In3Se2S2 [C2/m], (010) surface, 3.9 Å film | HSE06 hybrid DFT | computed band gap: 0.00 eV
MoHf$_4$C$_3$N$_2$ [R-3m], neutral vacant carbon site (VC) (next to 3 Hf and 3 Mo), 30-atom simulation cell | r2SCAN meta-GGA | mean outward shift of the defect site's first shell of neighbours: 0.065 Å | largest shift of a host atom: 0.066 Å
GaAuTe$_2$ [P1], neutral gold on the gallium site (AuGa) (next to 1 Au and 4 Te), 32-atom simulation cell | HSE06+D3(BJ) | computed widest gap near the Fermi level: 0.582 eV | computed gap between filled and empty levels: 0.141 eV
MoW$_2$Se$_2$S$_2$Te$_2$ [Cm] | rev-vdW-DF2 | energy of formation: -0.54 eV per atom
ThSrBr$_6$ [Pmma], ultrathin sheet, 1L | HSE06+D3(BJ) | electron affinity: 3.60 eV
Ir$_8$W [I4/mmm], (001)-oriented surface, 3.8 Å thick layer | vdW-DF3-opt1 (remark: doubtful: it includes the strain energy of another functional's geometry) | surface energy: 3.45 J/m²
Ga$_2$Zr$_5$Sb [Fmmm], neutral gallium on the zirconium site (GaZr) (11-fold site), 32-atom simulation cell | r2SCAN+SOC | density of states within about 0.4 eV of the Fermi level: 0.947 states/eV per atom
AlFeRuMn [R3m], neutral iron on the manganese site (FeMn), 32-atom simulation cell | HSEsol | density of states within about 0.4 eV of the Fermi level: 0.385 states/eV per atom | spin polarisation near the Fermi level: -24.86 % | net spin moment of the cell: 16.71 μB | largest spin moment on one atom: 3.879 μB